Calculated properties

We ran DFT (r2SCAN) on 3C-SiC (F-43m) with In on 3.7% of the Si sites (1.8×10²¹ cm⁻³) (periodic array of neutral dopants, at the undoped r2SCAN lattice, no spin-orbit coupling) (remark: not checked against measurements; its carriers are neither clearly free nor bound) and found that its CBM energy of the doped crystal relative to the pristine CBM, after alignment at the host cores is 0.110 eV, its spectral weight retained by the conduction band edge is 96 %, its In character at the bottom of the conduction band is 3.6 % and its difference in conduction band edge energy between spin channels (minority minus majority) is 0.008 eV.
When hexagonal SiC (4H, P6₃mc) containing 3.8×10²⁰ Ge atoms/cm³ in place of 0.781% of the C atoms (periodically repeated neutral dopants, k site coordinated by 4 Si, r2SCAN lattice constants of the pristine host, site symmetry 3m, no SOC) is calculated with DFT (r2SCAN) (remark: not checked against measurements; another form is close in energy, and other methods may prefer it), the CBM energy of the doped crystal relative to the pristine CBM, after alignment at the host cores is -0.005 eV, the spectral weight retained by the conduction band edge is 94 % and the Ge character at the bottom of the conduction band is 0.8 %.
When 4.5×10²⁰ cm⁻³ In-doped SiC (polytype 3C, F-43m, Si-site dopant fraction 0.926%) (periodic neutral impurities, r2SCAN lattice of the undoped host, spin-orbit coupling neglected) is calculated with LAK on r2SCAN geometries (remark: not checked against measurements; its carriers are neither clearly free nor bound), the CBM energy of the doped crystal relative to the pristine CBM, after alignment at the host cores is 0.028 eV, the spectral weight retained by the conduction band edge is 99 %, the In character at the bottom of the conduction band is 0.8 % and the difference in conduction band edge energy between spin channels (minority minus majority) is 0.000 eV.
We ran TASK on r2SCAN geometries on 3C-SiC (space group F-43m) doped with 1.8×10²¹ cm⁻³ Sn occupying 3.7% of the C sites (periodic neutral impurities, r2SCAN lattice of the undoped host, spin-orbit coupling neglected) (remark: not checked against measurements) and found that its CBM energy of the doped crystal relative to the pristine CBM, after alignment at the host cores is -0.068 eV, its spectral weight retained by the conduction band edge is 93 % and its Sn character at the bottom of the conduction band is 4.7 %.